Calculated properties

When the reaction IrCp(CO)2* → Ir(CO)2* + (Cp)* on Ir(111) is calculated with RPBE//rev-vdW-DF2 (remark: an adsorbate's ring lies on the surface, and has nearly left its metal), the Ea from the adsorbed reactant is 0.43 eV. When Sc:HfO2 in the antipolar Pbca phase, 12.5 cation% Sc, with compensating V_O on 3.12% of O sites (0% biaxial strain relative to the polar phase's (001) plane, lowest-energy orientation for this phase, one Hf28Sc4O62 SQS cell) is calculated with r²SCAN+rVV10 (remark: not checked against measurements), the ΔE vs. polar Pca21 film is -9.3 meV per formula unit. When Li incorporated on the Hf sublattice in HfO2 (hafnia) (space group Pca2_1) is calculated with r²SCAN, the net atomic charge of Li from Bader analysis, defect charge state +3 is 0.91 e. When an In atom (with a share of the trapped electrons; neighbours O at 2.20, 2.29, 2.30, 2.37 and 2.38 Å; nearest metal Ga at 2.80 Å; 2.0 Å from the defect) at an O vacancy with one H 3.3 Å away (charge -1; as H on metal; the missing O was bonded to 2 Ga and 1 Zn; the metals nearest to the vacant site are Ga at 1.6 Å, In at 2.0 Å, Ga at 2.2 Å, Zn at 3.3 Å and In at 3.7 Å) in amorphous oxide with a metal composition of In:Ga:Zn = 10:1:1 is calculated with HSE06 ΔSCF on r²SCAN geometries (remark: not checked against measurements; a learned potential made the glass; it may ionize in a larger cell; metals trap two of the electrons, and in HSE06 such forms are almost never as stable as charge +1; includes a lasting rearrangement of the glass; without the cell's charged background, about 0.2 eV higher per unit of positive charge), the ΔBE(In 3d) relative to the In mean in the defect-free film is -0.24 eV. We ran RPBE//rev-vdW-DF2 on the formation of CH3CH(CH2)OH* and H* from CH3CH(CH3)OH* on the Rh(111) slab with Cp preadsorbed at a surface density of 1.9 nm⁻² (in-plane cell area 1.57 nm²) (remark: the reactant is unbound in this method, so this means little) and found that its Ea from the adsorbed reactant is 1.20 eV. When HCOOH* → COOH* + H* on Mo(110) already carrying 2.9 × 10¹⁴ (CH3)3CN/cm² (in-plane cell area 1.75 nm²) is calculated with RPBE//rev-vdW-DF2 (remark: not checked against measurements), the reaction energy at infinite separation of the adsorbed species is -0.72 eV. When BeO (beryllia) (space group P6_3mc) (WZ, (0001)[2-1-10] shear loading, other σij = 0) is calculated with r²SCAN, the deformation energy (21% strain in shear) is 124.7 meV per atom, the deformation energy (24.5% strain in shear) is 163.6 meV per atom, the deformation energy (28% strain in shear) is 204.9 meV per atom, the deformation energy (31.5% strain in shear) is 247.7 meV per atom, the deformation energy (35% strain in shear) is 290.7 meV per atom and the deformation energy (38.5% strain in shear) is 332.5 meV per atom. We ran rev-vdW-DF2 on the reaction H2* → 2 H* on Ru(10-15) precovered with 3.0 tmm per nm² (1.35 nm² cell, tmm: trimethylenemethane) (remark: this method missed its lab check on clean surfaces' barriers; the search may have missed a lower arrangement of the layer; no saddle was found on the path) and found that its barrier along the proposed path, relative to the adsorbed reactant is 0.06 eV, its E_max(proposed path) − E(separately adsorbed products) is 0.69 eV, its maximum energy along the proposed reaction path, relative to the gas-phase reactant is -0.26 eV and its E_top − E_top(clean surface) for the proposed reaction path, both vs. gas phase is 0.24 eV.